Simulation summary

HSE06 predicts that Ta2W2Al (I4/mmm) has a volume of 17 Å³/atom.
HSE06 predicts that orthorhombic C1 Si5 (Cmc2_1, no. 36) has a calculated band gap of 0.0 eV.
DD-RSH-CAM gives cubic ordered Ga0.75Al0.25N (P-43m, no. 215) (-0.8% uniaxial strain along [001]) a calculated band gap of 4.1 eV. Measurements on Ga0.75Al0.25N (alloy) find an optical gap of 4.2 eV (film, nanostructure, 10 K, approximate absorption edge, waveguide layer in GaN quantum dot heterostructure, photoluminescence excitation).
r2SCAN+D3(BJ) gives monoclinic Br1 H4 I1 Li1 Na1 O2 (Pm, no. 6) a mean electronic relative permittivity of 2.807 and a long-wavelength refractive index (mean over directions) of 1.675.
PBEsol predicts that orthorhombic C2 N1 V3 (Immm, no. 71) (remark: without LO-TO splitting) has a highest zone-center phonon of 697 cm-1.
r2SCAN gives orthorhombic Ca2 Mg1 Pd2 (Immm, no. 71) (+2.4% biaxial strain in the (001) plane) a longest distance from Ca to its first shell of neighbours of 3.843 Å and a strain normal to the (001) plane of -2.100 %.
r2SCAN predicts that orthorhombic Hf3 In1 Ti1 (Imm2, no. 44) has a volume of 21 Å³/atom.
BLYP predicts that rhombohedral Au1 La1 O2 (R-3m, no. 166) (+1% biaxial strain in the (0001) plane) has a volume of 21 Å³/atom.